- otherwise clean (110)-oriented InAs surface, reaction C2H5* → H* + C2H4(g) (β-hydride elimination; the group's β H atom goes to a surface As atom that is three or more bonds from its site) at two bonded surface atoms (In-C2H5 and bare As), cell cross-section 1.57 nm² parallel to the surface: r²SCAN+rVV10 H-As distance at the transition state (a bond that the reaction forms) 1.60 Å, C-H distance at the transition state (a bond that the reaction breaks) 1.88 Å, In-C distance at the transition state (a bond that the reaction breaks, shorter of two) 2.33 Å, In-C distance at the transition state (a bond that the reaction breaks, longer of two) 3.32 Å, lower bound on the transition state's imaginary frequency 173 cm-1
- rutile SnO2 [P42/mnm], In on Sn's site next to In on Sn's site, in its lowest form at each charge: DD-r²SCAN (remark: the supercell may bias an open shell's anisotropy; not checked against measurements) slope of the formation energy with tensile biaxial strain in the (001) plane (charge 0) -161 meV/%, slope of the formation energy with tensile strain under uniaxial stress along [100] (charge 0, minimum over orientations) -35 meV/%, slope of the formation energy with tensile strain under uniaxial stress along [100] (charge 0, maximum over orientations) -29 meV/%
- Al vacancy near the pseudomorphic Al0.25Ga0.75N/GaN(0001) interface, Al0.25Ga0.75N side of interface 2, which is the N-polar (000-1) face of GaN, 6.1 Å in, 4 N nearest neighbours: r²SCAN (remark: one site in one model; the defect moves or rebonds away from this site; the same calculation in HSE06 missed its lab check) transition level above valence band of GaN (+3/0) 0.09 eV
- corundum (Al2O3), Al-site Tc (Tc_Al), μ_tot(q = -1) = 1 μB, μ_tot(q = -2) = 0 μB: DD-r²SCAN (remark: a lower electronic state was found; such values missed their lab check) vertical emission energy if radiative (electron capture at charge -1) 0.86 eV, vertical photoionization energy (electron release from charge -2) 3.44 eV, vertical emission energy if radiative (hole capture at charge -2) 6.71 eV, vertical photoionization energy (hole release from charge -1) 9.29 eV
- Ta [Im-3m], Ar_Ta at the 71° mixed 1/2⟨111⟩ dislocation, b = 1/2⟨111⟩, ξ ∥ ⟨111⟩, (110) glide plane, defect repeated periodically every 8.5 Å along the line: GGA-PBEsol distance from Ar to its nearest atom (at the core) 2.51 Å, Löwdin charge of Ar (at the core) 0.58 e, distance of its best site from the core's centre 1.0 Å, excess Voronoi volume of its best site in the clean core -4.3 %
- additional F atom in a-W2C, in one cell, at the highest saddle of the easiest endless path, with nearby atoms W 2.13, W 2.18, W 2.24, C 2.26, C 2.40, W 2.48, W 2.65, W 2.72 Å away: r²SCAN (remark: a learned potential made the glass) imaginary vibrational frequency of F in the fixed host (lowest of three modes) 144 cm⁻¹, vibrational frequency of F in the fixed host (middle of three modes) 299 cm⁻¹, vibrational frequency of F in the fixed host (highest of three modes) 450 cm⁻¹
- aqueous reaction TiF3-OSi(OH)3 + F⁻ (Ti–O cleavage, Ti silicate cluster model), explicit solvation by 3 further H2O, 1 mol dm⁻³ etchant, mechanism in which the metal first coordinates the new ligand: r²SCAN-D4/SMD//B3LYP-D4 (remark: this method missed its lab check; the vibrations don't confirm a saddle; includes the metal's uptake of water; the metal may hold too few waters; forms with a further bridge, which can be much lower, were left out) Gibbs energy of the second transition state relative to the separated reactants (Ti-O breaks, 25 °C) -49.0 kJ/mol
- initially clean InP(110) after adsorption of 5.4 Br atoms per nm², simulation cell with a 1.47 nm² cross-section parallel to the surface: r²SCAN+rVV10 (remark: a rebuilt layer, which a real surface needn't reach) mean Bader charge before the modification (surface P bonded to 1 Br of the added atoms) -0.82 e, mean Bader charge after the modification (surface P bonded to 1 Br of the added atoms) 0.15 e
- reaction SiH3CH3* → CH3* + SiH3* on Si-terminated IrSi(011) (axes b < a < c) precovered with 2.5 CH2CHCH2 per nm², 1.57 nm² of surface per periodic cell: optB88-vdW//rev-vdW-DF2 (remark: the same calculation in rev-vdW-DF2 missed its lab check on clean surfaces' barriers; the layer rearranges into a higher form than its reference, and a lower one may exist) reverse activation barrier from the separately adsorbed products 3.33 eV
- exchange reaction NbH3Cl2(g) + AlH3(g) → NbH4Cl(g) + AlH2Cl(g): ωB97X-D3(BJ) Nb-Cl distance (reacting bond in the first reactant) 2.26 Å, Nb-Cl Mayer bond order (reacting bond in the first reactant) 1.11, Hirshfeld charge on the Nb in the first reactant 0.62 e, Al-H distance (reacting bond in the second reactant) 1.59 Å, Al-H Mayer bond order (reacting bond in the second reactant) 0.95, Hirshfeld charge on the Al in the second reactant 0.49 e
- N2O* → NO* + N* on Ru(0001) with 2.9 trimethylenemethane units per nm² preadsorbed, 1.02 nm² cell, tmm: trimethylenemethane: RPBE//rev-vdW-DF2 (remark: the reactant is unbound in this method, so this means little) activation barrier from the adsorbed reactant 0.19 eV
- amorphous In-Ga-Zn oxide (In:Ga:Zn = 2:1:2), O atom (bonded to 1 In and 3 Zn; 3.38 Å from the defect) at an O vacancy (charge +2; the missing O was bonded to 1 In, 1 Ga and 1 Zn; nearest metals Zn at 2.7 Å, Zn at 2.7 Å, Ga at 2.8 Å, In at 3.1 Å and Ga at 3.6 Å): LAK on r²SCAN geometries (remark: such values missed their lab check; a learned potential made the glass; includes a lasting rearrangement of the glass) quadrupole coupling C_Q of ¹⁷O -2.70 MHz